Computed values

Within r2SCAN meta-GGA, the tetragonal In₂Ga₃As₄Sb(100) surface (I-4m2, no. 119) (film thickness 6.3 Å) is found to have a γ_surf of 0.62 J m⁻². Within DFT-LDA, the (110) surface of Cs2NaTiBr6 (Fm-3m) (11.5 Å film) (remark: doubtful: it includes the strain energy of another functional's geometry) is found to have a γ_surf of 0.29 J m⁻².